{"formula": "trigonal AlYTeO₆", "sg": "P3̄1c, No. 163", "xc": "r²SCAN", "average volume per atom [Å^3/atom]": 11.9}
{"formula": "monoclinic sulfur hexafluoride", "case": "(110)-oriented surface", "xc": "r²SCAN+rVV10", "surface energy [J m⁻²]": 0.11}